Formula  Space group  Functional  Remark  Alloy formation enthalpy from the Amm2 parent compounds Sn5Si3 and Pb5Si3 [meV atom⁻¹]
Sn3Pb2Si3  Amm2  GGA-PBEsol  doubtful: the cell and its end members may not have kept one structure  21.80
Sn2Pb3Si3  Amm2  MACE-MPA-0 (machine-learned potential)  doubtful: the cell and its end members may not have kept one structure  33.29
SnPb4Si3  Amm2  r2SCAN meta-GGA  doubtful: the cell and its end members may not have kept one structure  36.58